According to r2SCAN+rVV10, a surface O atom (bonded to H and 2 Zn; accepting an H bond from O; 0.1 Å above the adsorbate-free surface's top heavy atom) beside the adsorbed product of the step O-H* + Zr(NMe2)4 → O-Zr(NMe2)3* + HNMe2 on hydroxylated wurtzite ZnO(0001) (5.6 bridging OH/nm²) (surface coverage 0.92 nm⁻²) (remark: the slab has an unscreened polarization field; the product may have lower forms) has an oxygen–hydrogen bond length of 0.96 Å, a length of the shortest oxygen–zinc bond of 2.08 Å, a longest O–Zn bond length of 2.11 Å and a H-bond distance as acceptor, measured to the H on the donor O of 1.73 Å.